## FeGeOSe (Pca21)
r²SCAN results
formation energy from the elements: -0.67 eV atom⁻¹

## Ca$_{2}$NpMoO$_{6}$ (P2$_{1}$/c, No. 14)
r2SCAN+U results
formation energy from the elements: -3.02 eV atom⁻¹

## SrPo(BO$_{3}$)$_{2}$ (R-3, No. 148)
r²SCAN results
formation energy from the elements: -2.35 eV atom⁻¹

## Y3PdAl5 (P-62m)
r²SCAN results
formation energy from the elements: -0.71 eV atom⁻¹